rev-vdW-DF2 run on ZrSn3S5Te3 [P3m1] finished: heat of formation = -0.6 eV atom⁻¹
DFT (r2SCAN) run on Mn2Co3Ge [P-3m1], at 6 GPa finished: shear sound speed (polycrystalline) = 3.744 km s⁻¹, Debye temperature from elastic wave velocities = 555.4 K